Calculated properties

amorphous indium gallium zinc oxide with an atomic ratio of In:Ga:Zn = 2:1:2, O atom (bonded to 1 In and 2 Ga; to 2 In and 2 Ga without the defect; 3.63 Å from the defect) at interstitial H (charge -1; as a hydroxyl; nearest metals Zn at 2.5 Å, In at 2.7 Å, In at 2.8 Å, In at 3.0 Å and Zn at 3.1 Å) by r²SCAN (remark: such values missed their lab check; a learned potential made the glass; metals trap two of the electrons, and in HSE06 such forms are almost never as stable as charge +1; includes a lasting rearrangement of the glass) -> quadrupole coupling C_Q of ¹⁷O 4.72 MHz, field-gradient asymmetry η 0.61
bare Ir(111) substrate, ordered monolayer of the sulfonic acid C18H38O3S (R-SO3H → RSO3* + ½ H2, R = octadecyl), 4.49 molecules per nm², 2 per cell by optB88-vdW on rev-vdW-DF2 geometries (remark: not checked against measurements; noisy by about 0.05 eV) -> work function of the uncoated surface 5.77 eV
amorphous indium gallium oxide with an atomic In:Ga ratio of 1:1, In atom (bonded to 6 O; to 5 O without the defect; 2.67 Å from the defect) at interstitial H (charge +1; as a hydroxyl; nearest metals In at 2.7 Å, In at 2.7 Å, In at 2.8 Å, Ga at 3.0 Å and Ga at 3.4 Å) by r²SCAN (remark: not checked against measurements; a learned potential made the glass; without the cell's charged background, about 0.2 eV higher per unit of positive charge; with the core hole its sign may differ) -> initial-state In 1s binding-energy shift (relative to its element's mean in the defect-free film) 0.30 eV, initial-state In 1s binding-energy shift (relative to the same atom without the defect) 0.25 eV
amorphous Nb2O5, reaction Nb-O + HF → Nb-F + H-O of one molecule with one Nb-O bond, at one 1.83 Å bond picked as typical, with the attacked Nb bonded to 5 O, and the leaving O to 2 Nb at an angle of 136° to the bond by r2SCAN+rVV10 (remark: barely checked against measurements; a learned potential made the glass; other bonds change too; probably about 0.2 eV too low, to judge by coupled cluster on molecules; the search is unsure in glasses with a metal; the attacked bond doesn't fully break; a higher saddle may lie on the way) -> transition-state energy (relative to the free gas and the empty glass) 0.33 eV, activation barrier (from the molecule's lowest state beside the bond) 0.93 eV